First-principles data

Cu2MgSiSe4 in Pmn21, P on Si's site by HSE06 => zero phonon line (hole capture at charge 0) 1.16 eV, relaxation energy (hole capture at charge 0) 0.35 eV, mean phonon energy (hole capture at charge 0) 25 meV, lower bound on the Huang Rhys factor (hole capture at charge 0) 14.2, classical barrier to nonradiative capture (hole capture at charge 0) 0.48 eV, emission peak if radiative (hole capture at charge 0) 0.81 eV